DFT results

1. clean Al(111), Cl atom (bonded to Zr, and to Al of the surface; one of 2 alike) of intact adsorbed ZrCl4, coverage 0.91 per nm²: r²SCAN+rVV10 bond length Cl-Zr 2.58 Å, bond length Cl-Al (to the surface) 2.35 Å, height above the adsorbate-free surface's top heavy atom 2.7 Å
2. Ru(0001) surface with a 1/4 ML p(2×2) oxygen adlayer in hcp hollow sites, Cl atom (bonded to Zr) of intact adsorbed ZrCl4, coverage 0.99 per nm²: r²SCAN+rVV10 bond length Cl-Zr 2.35 Å, height above the adsorbate-free surface's top heavy atom 3.7 Å
3. amorphous SiO2 with 4.1 OH per nm², Cl atom (in ClZr; bonded to Zr) of the adsorbed product of the step O-H* + (O)2ZrCl2* → (O)3ZrCl* + HCl (earlier: ZrCl4 binds at O-H and loses Cl as HCl, then the grafted group loses Cl as HCl to another O-H), coverage 0.69 per nm²: r²SCAN+rVV10 (remark: one small patch, and a learned potential made the glass; the surface is metastable, as it has a lower form; the product may have lower forms) bond length Cl-Zr 2.35 Å, height above the adsorbate-free surface's top heavy atom 2.6 Å
4. bare a-InGaZnO4, Cl atom (bonded to Zr) of intact adsorbed ZrCl4, coverage 0.86 per nm²: r²SCAN+rVV10 (remark: one small patch, and a learned potential made the glass) bond length Cl-Zr 2.35 Å, height above the adsorbate-free surface's top heavy atom 2.8 Å
5. surface-hydroxylated m-ZrO2(-111) (4.5 OH_br/nm²), Cl atom (bonded to Zr of the surface; accepting an H bond from O; one of 2 alike) of reacted SiH2Cl2 (split into SiH2 (on O) and 2 × Cl (on Zr)), coverage 0.75 per nm²: r²SCAN+rVV10 (remark: other products may be lower) bond length Cl-Zr (to the surface) 2.52 Å, hydrogen-bond length from H to its acceptor (accepted from O) 2.36 Å, height above the adsorbate-free surface's top heavy atom 1.0 Å
6. clean Ir(111), Cl atom (bonded to Zr) of intact adsorbed ZrCl4, coverage 0.98 per nm²: r²SCAN+rVV10 bond length Cl-Zr 2.35 Å, height above the adsorbate-free surface's top heavy atom 4.0 Å
7. TiN(111) slab capped by a complete O plane in place of the next N plane, with one O–H bond per three capping O atoms, Cl atom (bonded to Zr; accepting an H bond from O; one of 4 alike) of intact adsorbed ZrCl4, coverage 1.08 per nm²: r²SCAN+rVV10 (remark: an idealized termination) bond length Cl-Zr 2.45 Å, hydrogen-bond length from H to its acceptor (accepted from O) 2.09 Å, height above the adsorbate-free surface's top heavy atom 2.6 Å
8. clean monoclinic HfO2(-111) surface, Cl atom (bonded to Zr) of intact adsorbed ZrCl4, coverage 0.76 per nm²: r²SCAN+rVV10 (remark: partly dissociated, with a bond stretched by over 18%) bond length Cl-Zr 2.35 Å, height above the adsorbate-free surface's top heavy atom 3.5 Å
9. hydroxylated wurtzite ZnO(0001) with a bridging OH density of 5.6 × 10¹⁴ cm⁻², Cl atom (in Cl3Zr; bonded to Zr, and to Zn of the surface; one of 2 alike) of the adsorbed product of the step O-H* + ZrCl4 → O-ZrCl3* + HCl, coverage 0.92 per nm²: r²SCAN+rVV10 (remark: the slab has an unscreened polarization field; the product may have lower forms) bond length Cl-Zr 2.63 Å, bond length Cl-Zn (to the surface) 2.46 Å, height above the adsorbate-free surface's top heavy atom 1.2 Å